Calculated properties

YPd4CuAl2 (R-3m) by r²SCAN => mean atomic volume 16.3 Å^3/atom
Pb2O(OH)I (C2/m, No. 12) by r2SCAN+rVV10 => mean atomic volume 24.9 Å^3/atom